Computed values

Calculations on LiCoF₄(010) in P2₁/c (thickness t = 9.6 Å) with r²SCAN (remark: not the ground state) yield an EA of 7.51 eV.